crystal; case; functional; remark; result
a-Zr₂Al₂O₇; reaction Al-O + H2 → Al-H + H-O of one molecule with one Al-O bond, at the TS, attacked Al[4O] on a representative 1.73 Å bond, leaving O[2Al, 1Zr] at 117° and 130° to the bond; r2SCAN+rVV10; "a learned potential made the glass; other bonds change too; the attacked bond doesn't fully break"; "atoms-in-molecules (AIM) charge on the Al undergoing attack 2.48 e; leaving O Bader charge -1.50 e; net atomic charge of the molecule's attacking H from Bader analysis -0.59 e; transferred-H Bader charge 0.62 e"
a-Al₂SiO₅; reaction Al-O + HBr → Al-Br + H-O of one molecule with one Al-O bond, final state of the reaction at one typical site: 1.75 Å bond, attacked Al with 4 O neighbors, leaving O with 3 Al neighbors, angles to the bond 93° and 146°; r2SCAN+rVV10; "a learned potential made the glass; other bonds change too; the molecule splits at another bond first"; "atoms-in-molecules (AIM) charge on the Al undergoing attack 2.46 e; leaving O Bader charge -1.52 e; atoms-in-molecules (AIM) net charge of the molecule's bromine -0.77 e; transferred-H Bader charge 0.65 e"